Compound & System & Theory & Remark & Result \\
\hline
CsCl & Schottky pair, CsCl-type & RPA+ on r2SCAN's orbitals & not checked against measurements & formation energy (far apart and fully charged) 1.49 eV \\
rock-salt BaO & neutral Vac$_{\mathrm{O}}$ defect, neutral & RPA+ on r2SCAN's orbitals & r2SCAN's gap at that k-point is only 0.17 eV in one structure, and the RPA is unsure at small gaps; r2SCAN's own value at that k-point differs by 0.39 eV from that with the cell's usual sampling, so the defect's levels disperse or its state differs; this method missed its lab check & formation energy (against half a free O2 molecule) 6.46 eV \\
CsBr & Schottky pair, CsCl-type & r²SCAN & not checked against measurements & formation energy (far apart and fully charged) 1.33 eV \\
rock-salt RbI & Schottky pair & RPA+ on HSE06's orbitals & - & formation energy (far apart and fully charged) 2.16 eV \\
β-Ga$_{2}$O$_{3}$ & neutral Vac$_{\mathrm{O}}$ defect (on the site with bonds of Ga 1.87, Ga 2.01, Ga 2.08, Ga 2.08 Å), neutral & r²SCAN & this method missed its lab check & formation energy (against half a free O2 molecule) 5.13 eV \\
fluorite-type ThO$_{2}$ & Frenkel pair of O & r²SCAN & not checked against measurements & formation energy (far apart and fully charged) 4.96 eV \\
CaO & Schottky pair & RPA+ on r2SCAN's orbitals & not checked against measurements & formation energy (far apart and fully charged) 6.32 eV \\
rhombohedral YOF & neutral Vac$_{\mathrm{O}}$ defect, neutral & RPA+ on HSE06's orbitals & this method missed its lab check & formation energy (against half a free O2 molecule) 7.32 eV \\
rock-salt SrO & neutral Vac$_{\mathrm{O}}$ defect, neutral & RPA+ on HSE06's orbitals & this method missed its lab check & formation energy (against half a free O2 molecule) 6.85 eV \\
orthorhombic Si$_{2}$N$_{2}$O & neutral Vac$_{\mathrm{O}}$ defect, neutral & RPA+ on HSE06's orbitals & this method missed its lab check & formation energy (against half a free O2 molecule) 5.84 eV \\
polar orthorhombic HfO$_{2}$ & neutral Vac$_{\mathrm{O}}$ defect (on the site with bonds of Hf 2.03, Hf 2.14, Hf 2.14 Å), neutral & HSE06 & this method missed its lab check & formation energy (against half a free O2 molecule) 6.57 eV \\